TiMo in Amm2, orthorhombic was studied in r2SCAN meta-GGA, where its ρ(300 K) equals 32.5 μΩ cm. CuAsS in Pmn2_1, orthorhombic (on the lattice of NiAsS) was studied in DFT (PBEsol), where its ρ(300 K) equals 38.0 μΩ cm. Within r2SCAN meta-GGA, Ti2PdN in R3m, rhombohedral is found to have a ρ(300 K) of 57.2 μΩ cm. Within DFT (PBEsol), Li2RuIn in F-43m is found to have a ρ(300 K) of 12.3 μΩ cm.